compound, space group, system, functional, remark, result, expt.
GaAl5As5P, Cm, -, DFT (LDA), doubtful: it includes the strain energy of another functional's geometry, "energy of mixing ΔE_mix (reference states: GaAl5As6 and GaAl5P6, both in space group C2/m) 2.124 meV per atom", -
PdNiSi2, P21/m, "(010) surface, 3.4 Å film", DFT-PBE, doubtful, electronic density of states near the Fermi level (within about 0.2 eV) 0.542 states/eV per atom, -
PtNiAl3(11-20) surface, P3m1, 8.3 Å slab, DFT (LDA), -, work function φ 4.92 eV, -
Al4PAs3, Cm, -, DFT-PBE, -, E_form -0.52 eV/atom, -
ordered ZnS0.8Te0.2(100) surface, I-4m2, 3.9 Å slab, DFT (LDA), -, mean nearest-neighbour (NN) spacing 2.244 Å; distance between the top and bottom atomic planes of the slab 7.876 Å; shortest interatomic distance d_min 2.204 Å, -
C49 HfSi2(001) surface, Cmcm, 5.5 Å slab, DFT-PBEsol, -, specific surface energy 1.86 J m-2, -
Cu3Au-type Ni3Pt(111) surface, -, 6.3 Å slab, DFT-PBE, -, electronic density of states near the Fermi level (within about 0.2 eV) 1.854 states/eV per atom; spin polarisation in the vicinity of the Fermi level -74.38 %; largest on-site spin moment 0.811 μB, -
ordered Si0.5Ge0.5, Cm, -, DFT-HSE06, -, calculated width of the largest electronic gap close to E_F 1.074 eV; calculated energy separation between the highest filled and lowest empty states 1.074 eV, "Si0.5Ge0.5 (alloy, amorphous): optical gap 1.43 eV (film, hydrogenated a-Si,Ge:H, about 50 at.% Ge, magnetron sputtered, Tauc plot)"